Formula & Symmetry & Case & Theory & Remark & Result \\
\hline
ReSSe & R3m & sheet, 1 layer & PBE+D3(BJ) & - & cleavage energy 0.62 J/m² \\
Nb1 O4 V1 & I4$_1$md & - & SevenNet-l3i5 (machine-learned potential) & - & shear modulus (Hill average) 64.68 GPa; Young's modulus (Hill average) 175.1 GPa; elastic constant C11 401.1 GPa; elastic constant C12 44.40 GPa; elastic constant C13 146.3 GPa; elastic constant C33 321.9 GPa \\
Al1 Cu1 Ni1 & P3m1 & (11$\bar{2}$0) surface, thickness t = 5.3 Å & GGA-PBEsol & - & density of states within about 0.2 eV of the Fermi level 0.548 states/eV per atom \\
Mg1 Pb1 S1 Se1 & R3m & (11$\bar{2}$0) surface, thickness t = 6.1 Å & LDA & - & ionization potential 4.77 eV \\
Li3Al2 & R-3m & - & LDA & doubtful: it includes the strain energy of another functional's geometry & formation energy -0.21 eV per atom \\
BiSbSTe2 & R3m & sheet, 2 layers & r2SCAN+D3(BJ) & doubtful & ionization potential 4.95 eV \\
MgAl2O4 & Imma & F substituting for O (next to 2 Al and 2 Mg), 6.25% F & GGA-PBEsol & - & calculated widest gap near the Fermi level 4.051 eV; calculated gap between filled and empty levels 0.000 eV \\
Sb1 Se1 Th1 & P4/nmm & V$_{\mathrm{Se}}^{×}$ defect, supercell of 24 atoms & GGA-PBEsol & - & density of states within about 0.4 eV of the Fermi level 0.646 states/eV per atom \\